MACE-MPA-0 (machine-learned potential) gives tetragonal MoPt7 (I4/mmm) a lowest optical phonon at the zone centre (negative if imaginary) of 74.04 cm⁻¹.
PET-OMat-S (machine-learned potential) gives TaPtSi (F-43m) a lowest optical phonon at the zone centre (negative if imaginary) of 169.3 cm⁻¹.
r2SCAN gives tetragonal Co3Rh5 (P4/mmm) (remark: doubtful) a lowest optical phonon at the zone centre (negative if imaginary) of 76.95 cm⁻¹.
MACE-MPA-0 (machine-learned potential) gives trigonal ordered ZrSe0.5S0.5 (P-3m1) a lowest optical phonon at the zone centre (negative if imaginary) of 50.21 cm⁻¹.
PET-MAD-S 1.6 (machine-learned potential) predicts that monoclinic ordered Nb0.3Ta0.7 (C2/m) has a lowest optical phonon at the zone centre (negative if imaginary) of 70.91 cm⁻¹.
PBEsol gives wurtzite HgTe (P63mc) a lowest optical phonon at the zone centre (negative if imaginary) of 17.61 cm⁻¹.
PET-OMat-S (machine-learned potential) gives cubic TbPtP (F-43m) a lowest optical phonon at the zone centre (negative if imaginary) of 118.8 cm⁻¹.
MACE-MPA-0 (machine-learned potential) predicts that monoclinic Mo3Te2S2 (C2/m) has a lowest optical phonon at the zone centre (negative if imaginary) of 80.60 cm⁻¹.